- KVBr4Cl2 (I-4m2, #119): vdW-DF3-opt1 (remark: doubtful: the cell and its end members may not have kept one structure) alloy formation enthalpy from the F-43m parent compounds KVCl6 and KVBr6 -11.39 meV per atom